Q: What does DFT-LDA give for an As-for-S substitution in monoclinic BaS2 [C2/c, no. 15] (25% As substitution) (remark: doubtful)?
A: The net spin moment of the cell is 0.129 μB and the largest spin moment on one atom is 0.029 μB.